First-principles data

[r2SCAN] Sr11Ir4O24 [I41/a]: vibrational free energy at 50 K = 55 meV atom⁻¹, vibrational free energy at 100 K = 52 meV atom⁻¹, vibrational free energy at 200 K = 40 meV atom⁻¹, vibrational free energy at 298 K = 18 meV atom⁻¹, vibrational free energy at 600 K = -85 meV atom⁻¹, vibrational free energy at 1000 K = -279 meV atom⁻¹
[r2SCAN] tetragonal potassium ozonide [I4/mcm]: average phonon frequency of the K atoms = 120 cm⁻¹, average phonon frequency of the O atoms = 376 cm⁻¹
[r2SCAN+U] monoclinic Co₃LaO₆ [C2/m], T = 300 K: cubic anharmonicity of the forces at classical thermal amplitudes as a percentage of the harmonic term = 13, 100 × τ_4ph⁻¹/τ_total⁻¹ for heat-carrying modes = 3, coherence contribution to lattice thermal conductivity in percent = 1
[r2SCAN with spin–orbit coupling] tetragonal AlAuSe₂ [P4₂/m], negative charge carriers (e⁻): thermoelectric power (TEP) at 600 K with doping of 1e+18 per cubic centimetre = -667 μV K⁻¹, thermoelectric power (TEP) at 600 K with doping of 1e+19 per cubic centimetre = -469 μV K⁻¹, thermoelectric power (TEP) at 600 K with doping of 1e+20 per cubic centimetre = -276 μV K⁻¹, thermoelectric power (TEP) at 600 K with doping of 1e+21 per cubic centimetre = -111 μV K⁻¹